DFT results

With DFT (PBEsol), we obtain for Li2Ga2AlSn (space group #8) a volume of 19.2 Å³/atom.
Calculations on the ThCr2Si2-type BaRh2As2(101) surface (space group #139) (7.7 Å film) with DFT (r2SCAN) yield a mean distance to the nearest neighbour of 2.572 Å, a distance between the film's outermost nuclei of 6.627 Å and a shortest distance between two atoms of 2.352 Å.
Calculations on ZnAlInSe4 (space group #82) with DFT (PBE) (remark: doubtful) yield a hole mass (harmonic mean over directions) of 0.341 m_e.
Calculations on an ultrathin sheet of WMoS2Se2 (space group #6) (1 layer) with GLLB-SC yield a hole mass (harmonic mean over directions) of 0.494 m_e.
Calculations on ordered Ge0.75Si0.25 (space group #8) with DFT (PBE) yield a lattice constant a of 6.952 Å, a lattice constant b of 4.015 Å, a lattice constant c of 6.952 Å, a density of 4.464 g/cm³, a mean distance to the nearest neighbour of 2.441 Å and a mean distance from Ge to its 4 nearest neighbours of 2.464 Å.
Calculations on K3CoF6 (space group #225) with DFT (PBEsol) yield a largest spin moment on one atom of 3.101 μB.
Calculations on a neutral Nb vacancy (V_Nb) (next to 6 Se) in ordered NbS0.5Se1.5 (space group #156) (24-atom cell) with PBE+D3(BJ) yield a density of states within about 0.4 eV of the Fermi level of 0.589 states/eV per atom.
Calculations on the In2Bi(11-20) surface (space group #194) (8.1 Å film) with DFT (PBEsol) yield a mean distance to the nearest neighbour of 3.134 Å, a distance between the film's outermost nuclei of 5.388 Å and a shortest distance between two atoms of 2.983 Å.